Q: What does HSE06 give for the LaRhBN (001) surface (#129) (7.5 Å film)?
A: The theoretical energy gap is 0.0 eV.

Q: What does r2SCAN give for the Hf6Fe5Ni (001) surface (#71) (6.6 Å film)?
A: The theoretical energy gap is 0.0 eV.

Q: What does HSE06 give for the SrAgBi (11-20) surface (#166) (10.0 Å film) (remark: doubtful)?
A: The theoretical energy gap is 0.3 eV.

Task: estimate the HSE06 result for the Sr3NiAg (010) surface (#12) (8.2 Å film).
Answer: theoretical energy gap 0.0 eV

Task: estimate the EV93 result for the (100) surface of Nb6WRh (I4/mmm) (11.4 Å film).
Answer: theoretical energy gap 0.0 eV

Task: estimate the HSE06 result for a film with its surfaces parallel to the (110) planes of ZrPtZnIn (about 9 Å thick, with Sn for the outermost In).
Answer: theoretical energy gap 0.0 eV

Q: What does HSE06+D3 give for Li2H6SO3 (#38)?
A: The theoretical energy gap is 4.3 eV.

Q: What does HSE06 give for RhNi4 (#139)?
A: The theoretical energy gap is 0.0 eV.